First-principles data

crystal & symmetry & case & theory & remark & result & expt. \\
\hline
Ni17 Y2 & R-3m, no. 166 & - & DFT (r2SCAN) & - & maximum magnetic moment on an individual atom 0.65 Bohr magnetons; saturation magnetization 0.45 T; spin polarization ratio at the Fermi energy (absolute value) 71 %; energy of the lowest non-ferromagnetic order relative to the ferromagnetic state 52 meV per magnetic atom & Ni17 Y2 (P63/mmc): saturation moment per atom 0.242 μB (magnetic measurement) \\
Fe1 Mn1 Sb1 & F-43m, no. 216 & double counting: fixed, kelvin: 600 & r2SCAN+DMFT at 600 K with a fixed double counting & - & magnetic-ion contribution to the states at the poorer edge of the DMFT gap (0 if there is no gap or a wide band sets it) 0.00 % & - \\
ordered Mg$_{0.6}$Hg$_{0.4}$BeF$_{4}$ & I4$_{1}$/a, no. 88 & gap: HSE06, wavelength: 589, thickness: 500 & r2SCAN with independent particles and HSE06's gap, at 589 nm & - & n at 589 nm (for ħω < direct E$_{g}$) 1.51; Δn at 589 nm (for hν < direct E$_{g}$) 0.005 & - \\
B3 Cl1 N4 S1 Sr3 & Cmc2$_{1}$, no. 36 & - & a learned potential, on slabs that it relaxed and DFT didn't & - & area-weighted surface energy of the Wulff shape (MLIP-relaxed slabs, no DFT relaxation) 0.47 J/m2; area fraction of the dominant facet family in the Wulff shape (MLIP-relaxed slabs, no DFT relaxation) 46 %; flatness of the Wulff polyhedron based on surface slabs relaxed only with a machine-learned force field 1.33; equilibrium morphology elongation (slabs optimised with an ML potential, not with DFT) 2.58; Wulff shape sphericity (MLIP-relaxed slabs, no DFT relaxation) 0.76 & - \\
Cl1 La4 O8 P1 Si2 & P2$_{1}$, no. 4 & - & hybrid DFT (HSE06) & - & computed band gap 2.87 eV & - \\
EuMg2Au4 & I4/mmm & - & DFT (r2SCAN) & - & bulk modulus K 85 GPa & - \\
K3RaSrBi3S8 & R-3m & - & r2SCAN+rVV10 & - & bulk modulus K 46 GPa & - \\
Ag1 Cu2 Se4 Ta1 & P-42m, no. 111 & - & DFT (r2SCAN) & - & G-modulus 7 GPa; E 20 GPa & - \\
Ga2 S5 Zn2(01-1) surface & P1, no. 1 & - & DFT (r2SCAN) & - & E$_{surf}$ 0.58 J/m2 & - \\
Ca2La2Re2O9 & P321 & - & hybrid DFT (HSE06) & - & formation energy -2.56 eV atom⁻¹ & - \\
Cl6 Mg1 Zn2 & P-31m, no. 162 & - & r2SCAN+rVV10 & - & theoretical density 3.18 g/cm^3; E$_{compound}$ − E$_{competing}$ phases 14 meV per atom; cohesive energy 3.13 eV atom⁻¹ & - \\
Ca3 Ga2 N4 & I4$_{1}$/acd, no. 142 & - & hybrid DFT (HSE06) & - & computed smallest direct gap 2.78 eV & - \\
Ag1 Ni1 O4 V1 & Pnma, no. 62 & - & r2SCAN+rVV10 & - & formation energy -1.70 eV atom⁻¹ & - \\
Co1 Fe1 Mg30 O32 & P4/mmm, no. 123 & - & r2SCAN+U & the magnetic order is undecided & total magnetic moment per atom 0.02 Bohr magnetons per atom & - \\
Pd5 Si2(111) surface & C2/c, no. 15 & - & DFT (r2SCAN) & - & r²SCAN adsorption energy E$_{ads}$ of molecularly adsorbed H$_{2}$S -0.88 eV & - \\
Hf12 Mg1 N6 S12 & P-31m, no. 162 & NSP calculation & DFT (r2SCAN) & - & theoretical density 8.23 g/cm^3; cohesive energy 6.34 eV atom⁻¹; D(E$_{F}$) 0.376 per eV per atom & - \\
K5LiIn2NHS5 & P1 & - & r2SCAN+rVV10 & - & total magnetic moment per atom 0.00 Bohr magnetons per atom & - \\
Bi1 O6 Sr2 V1 & Cmc2$_{1}$, no. 36 & - & DFT (r2SCAN) & - & theoretical density 5.33 g/cm^3; E$_{compound}$ − E$_{competing}$ phases -1 meV per atom; cohesive energy 5.44 eV atom⁻¹ & - \\
Ca2 In1 Nb3 O10 & P2$_{1}$, no. 4 & - & DFT (r2SCAN) & - & total magnetic moment per atom 0.00 Bohr magnetons per atom & - \\
Cu1 Hf1 K1 S3 & P2$_{1}$/m, no. 11 & - & DFT (r2SCAN) & - & total magnetic moment per atom 0.00 Bohr magnetons per atom & - \\
Ga4 La1 Zn2(100) surface & P-4m2, no. 115 & - & DFT (PBEsol) & - & E$_{vac}$ − E$_{F}$ 2.47 eV & - \\
ordered LiGa$_{0.5}$Al$_{0.5}$O$_{2}$ & R-3m, no. 166 & - & hybrid DFT (HSE06) & - & cell volume per atom 8.4 Å³ per atom & - \\
vacancy-ordered double perovskite Cs$_{2}$HfI$_{6}$ & - & - & r2SCAN+rVV10 & - & computed band gap 2.41 eV & - \\
Mg2WMoN4 & P-6m2 & - & DFT (r2SCAN) & - & cell volume per atom 9.7 Å³ per atom & - \\